Calculated properties

Q: What does DFT-PBEsol give for MgCd2ZnSe4 (Amm2)?
A: The ΔHf is -0.74 eV per atom.

Q: What does MACE-MPA-0 (machine-learned potential) give for Nb2Cd3Sb4 (P-43m)?
A: The average volume per atom is 30.1 A^3/atom.

Task: estimate the MACE-MPA-0 (machine-learned potential) result for MoW3Si8 (C2/m, No. 12).
Answer: ΔHf -0.40 eV per atom

Q: What does DFT (r2SCAN) give for Ta2VMoC2 (P3m1)?
A: The lattice parameter a is 3.055 Å, the unit cell dimension c is 9.485 Å, the density is 11.54 g/cc and the average nearest-neighbor distance ⟨dNN⟩ is 2.126 Å.

Task: estimate the PBE+D3(BJ) result for TiF2Br2 (Cmmm) (+0.8% biaxial strain in the (010) plane).
Answer: theoretical lowest direct band-gap energy E_dir 0.705 eV

Task: estimate the PBEsol+D3(BJ) result for a two-dimensional crystal of ZnMgAsCl (in-plane εxx = εyy = +1%) (remark: doubtful).
Answer: ionization potential (IP) 5.13 eV

Task: estimate the DFT-PBEsol result for TiZr2HfO8 (I-42m, No. 121) (+1% [110] uniaxial strain) (remark: doubtful).
Answer: electron effective mass m* 2.89 m₀

Q: What does optB88-vdW give for GaIn3Te2S2 (P3m1, No. 156) ((0001) plane strained biaxially by +0.75%)?
A: The E_strain is 0.784 meV/atom and the mean in-plane stress (negative in compression) is 0.550 GPa.